carbon dangling bond (three silicon neighbors) with added fluorine near the interface between SiO2 and the polar faces of 4H-SiC, 1.0 Å into the 4H-SiC from interface 2, the C face, (000-1), of 4H-SiC against SiO2 | r²SCAN (remark: one site in one model; the site was built around H, so may be tight; a lower structure may be missing; not checked against measurements) | binding energy (positive if bound) relative to interstitial F 7.3 Å into the 4H-SiC (Fermi level at the VBM of 4H-SiC): 3.80 eV | binding energy (positive if bound) relative to interstitial F 7.3 Å into the 4H-SiC (Fermi level at mid-gap of 4H-SiC): 3.88 eV | binding energy (positive if bound) relative to interstitial F 7.3 Å into the 4H-SiC (Fermi level at the CBM of 4H-SiC): 1.34 eV